Calculated properties

hybrid DFT (HSE06) run on Ge2BiInTe5 (space group P3m1), substitutional Al impurity at the In site, 1 of 4 replaced finished: D(E) averaged from about 0.4 eV below to about 0.4 eV above E_F = 0.223 states/eV per atom